Task: estimate the PBEsol result for CuSn2 (R-3m, No. 166) (in the unit cell of AuSn2).
Answer: intrinsic resistivity at 300 K 15.0 micro-ohm cm

Q: What does r²SCAN give for Ti3VC2Sn2 (P3m1, No. 156)?
A: The intrinsic resistivity at 300 K is 23.0 micro-ohm cm.

Q: What does PBEsol give for Ga3NAs2 (P3m1, No. 156) (at 1.5 GPa) (remark: doubtful)?
A: The intrinsic resistivity at 300 K is 82.8 micro-ohm cm.

Q: What does PBEsol give for TaNi6Ga (P-6m2)?
A: The intrinsic resistivity at 300 K is 31.3 micro-ohm cm.

Task: estimate the r²SCAN result for Sc2ZrIn (Pmm2, No. 25).
Answer: intrinsic resistivity at 300 K 46.3 micro-ohm cm

Task: estimate the r²SCAN result for ZrWN2 (P-6, No. 174).
Answer: intrinsic resistivity at 300 K 45.4 micro-ohm cm

Q: What does r²SCAN give for TaNi6Si4 (P-6m2, No. 187)?
A: The intrinsic resistivity at 300 K is 41.6 micro-ohm cm.

Task: estimate the PBEsol result for SrIrPdGa2 (I-4m2, No. 119).
Answer: intrinsic resistivity at 300 K 19.7 micro-ohm cm

Task: estimate the PBEsol result for TaW2Mo5 (I4/mmm, No. 139).
Answer: intrinsic resistivity at 300 K 4.4 micro-ohm cm

Task: estimate the PBEsol result for Nb2Ta2CN2 (Imm2, No. 44).
Answer: intrinsic resistivity at 300 K 34.6 micro-ohm cm

Task: estimate the PBEsol result for MgHf3N4 (Pm-3m, No. 221).
Answer: intrinsic resistivity at 300 K 13.3 micro-ohm cm

Task: estimate the PBEsol result for Mg6In2O (P4/mmm).
Answer: intrinsic resistivity at 300 K 15.7 micro-ohm cm

Q: What does r²SCAN give for Ta2W3Mo4 (P-3m1)?
A: The intrinsic resistivity at 300 K is 6.7 micro-ohm cm.

Task: estimate the r²SCAN result for zirconium disilicide (Cmmm, No. 65).
Answer: intrinsic resistivity at 300 K 25.9 micro-ohm cm
Experimentally, ZrSi2 (phase not stated) has a resistivity of 35 μΩ cm (single crystal, high-purity bulk).

Task: estimate the r²SCAN result for ZnIn2 (I4/mcm).
Answer: intrinsic resistivity at 300 K 12.6 micro-ohm cm

Task: estimate the r²SCAN result for Ru2PtCuAl4 (C222, No. 21).
Answer: intrinsic resistivity at 300 K 35.6 micro-ohm cm

Q: What does r²SCAN give for Os2B3 (P63/mmc)?
A: The intrinsic resistivity at 300 K is 9.9 micro-ohm cm.

Task: estimate the r²SCAN result for Ti3W3Al2C4 (P3m1).
Answer: intrinsic resistivity at 300 K 83.8 micro-ohm cm

Task: estimate the r²SCAN result for ordered Zr1.5Ti1.5C2 (C2, No. 5) (in the unit cell of Zr3Mo3C4).
Answer: intrinsic resistivity at 300 K 83.6 micro-ohm cm

Q: What does PBEsol give for Ru3Mo3Al2 (R32, No. 155)?
A: The intrinsic resistivity at 300 K is 54.2 micro-ohm cm.

Q: What does PBEsol give for BaZn2GaSn (I4mm, No. 107)?
A: The intrinsic resistivity at 300 K is 24.5 micro-ohm cm.

Q: What does r²SCAN give for Ba2CuN2 (I4/mmm)?
A: The intrinsic resistivity at 300 K is 41.4 micro-ohm cm.

Task: estimate the r²SCAN result for Y3ScC2Te2 (P3m1, No. 156) (in the unit cell of Y3ScC2Se2) (remark: doubtful).
Answer: intrinsic resistivity at 300 K 49.4 micro-ohm cm

Task: estimate the r²SCAN result for palladium (Fm-3m, No. 225) (under biaxial strain of +1.5% in the (111) plane, other dimensions fixed).
Answer: intrinsic resistivity at 300 K 10.9 micro-ohm cm
Experimentally, unstrained Pd (Fm-3m) has a resistivity of 10.8 μΩ cm (bulk value).

Task: estimate the r²SCAN result for Sr2Cd2SiGe (P4mm, No. 99) (remark: doubtful).
Answer: intrinsic resistivity at 300 K 70.4 micro-ohm cm

Task: estimate the r²SCAN result for Ti2NbC2 (C2/c, No. 15).
Answer: intrinsic resistivity at 300 K 26.8 micro-ohm cm

Task: estimate the PBEsol result for CoNiGe2 (Pmc21).
Answer: intrinsic resistivity at 300 K 49.6 micro-ohm cm

Task: estimate the PBEsol result for CoPd5GeSi2 (Amm2, No. 38).
Answer: intrinsic resistivity at 300 K 34.5 micro-ohm cm

Task: estimate the PBEsol result for ZrMoP (P-62m, No. 189).
Answer: intrinsic resistivity at 300 K 52.3 micro-ohm cm

Q: What does r²SCAN give for Ca2Rh (I4/mmm, No. 139)?
A: The intrinsic resistivity at 300 K is 5.1 micro-ohm cm.

Q: What does PBEsol give for hexagonal close-packed magnesium (uniaxial strain ε = -2.4% along [11-20])?
A: The intrinsic resistivity at 300 K is 3.7 micro-ohm cm.
In experiments on unstrained Mg (HCP, P63/mmc), the resistivity is 4.5 μΩ cm (298 K).

Task: estimate the r²SCAN result for Ti4AuSnC2 (P-6m2).
Answer: intrinsic resistivity at 300 K 49.1 micro-ohm cm